DFT results

Mg$_{7}$HgO$_{8}$ [R$\bar{3}$m]
functional: PET-OMat-S+D3(BJ) (machine-learned potential)
volume: 10 Å³/atom

Ti$_{3}$Mg$_{5}$ [Pmmm]
functional: r2SCAN meta-GGA
volume: 20 Å³/atom

Ti$_{3}$CuAl$_{2}$ [P3m1]
functional: r2SCAN meta-GGA
calculated bandgap energy: 0.0 eV

Mo$_{2}$WB$_{2}$ [P4/mbm]
functional: HISS+SOC
calculated bandgap energy: 0.0 eV